Q: What does r2SCAN ΔSCF on r2SCAN+rVV10 geometries give for a surface Hf atom (bonded to 6 O, and to Cl of the adsorbate; 3.3 Å below the adsorbate-free surface's top heavy atom) beside intact adsorbed BCl3 on a-HfO2 with OH coverage of 6.7 nm⁻² (coverage 0.84 × 10¹⁴ cm⁻²) (remark: its lab check passed, but had no case like this; one small patch, and a learned potential made the glass; a bond of the surface opens; less sure for a transition metal in a compound)?
A: The core-level Hf 4f7/2 binding-energy shift (relative to the substrate's own line) is 0.37 eV, the initial-state part of the Hf 4f7/2 shift (relative to the substrate's own line) is 0.36 eV and the final-state (screening) part of the Hf 4f7/2 shift (relative to the substrate's own line) is 0.01 eV.